Simulation summary

Q: What does DFT (r2SCAN) give for Cd_Al (site 2 of 6) in ordered AlP₀.₅As₀.₅ (space group No. 8) (1 in every 18 substituted)?
A: The lattice constant a is 13.17 Å, the lattice constant b is 3.905 Å, the lattice constant c is 11.29 Å, the mean distance from the doped site to its 4 nearest neighbours is 2.584 Å and the change in volume per atom is 1.083 %.